Crystal, Case, Functional, Remark, Lower limit of log10 of the uptake rate on oxidised W over that on SiO2 at 150 °C, Lower limit of log10 of the uptake rate on oxidised W over that on SiO2 at 250 °C, Upper limit of log10 of the uptake rate on oxidised W over that on SiO2 at 150 °C, Upper limit of log10 of the uptake rate on oxidised W over that on SiO2 at 250 °C
"a-WO3 (4.1 OH/nm², model of W native oxide) vs. a-SiO2 (4.1 OH/nm²)", "initial uptake of tricarbonyl(trimethylenemethane)ruthenium after the inhibitor (dimethylamino)trimethylsilane (100 Pa; a full layer wherever it stays), under 10 Pa of precursor", transition-state theory on rev-vdW-DF2//r2SCAN+rVV10 (no better than guessing on published processes), "this method missed its lab check on sticking probabilities; first steps on ideal surfaces, not a film's selectivity; one patch of a glass that a learned potential made; the limits are for a further step that takes 1 s or no time; the reference surface relaxed to a lower form; the slab has a lower form; this approach missed its lab check on selectivity; uptake on SiO2 is rough; uptake on oxidised W is rough", -12.5, -12.4, 4.8, 5.4